aluminum arsenide in F-43m, Al PKA, bonded to 4 As, 144-atom cell at 0 K, kicked along [-1 1 0.2], 43° from pointing at a bonded neighbour, on a line that passes 0.6 Å from the Al atom 4.0 Å ahead, one trajectory after a recoil of 10.9 eV / DFT-r2SCAN (remark: not checked against measurements) / stored energy of the relaxed damage 5.43 eV